Rh6SnPb (space group Cmmm) by r²SCAN → Pb–neighbour distance averaged over the 12 closest atoms 2.809 Å